Calculated properties

1. ZrHfNiSi₃ (No. 38): MS-B86bl ΔH_f -0.47 eV per atom
2. Sn₃Pb₂Si₃ (No. 156): PET-OMat-S (machine-learned potential) ΔH_f 0.28 eV per atom
3. KNaZn₂Sb₂ (No. 164): PET-OMat-S (machine-learned potential) ΔH_f -0.34 eV per atom
4. Sr₂HgP₂ (No. 139): LAK ΔH_f -0.89 eV per atom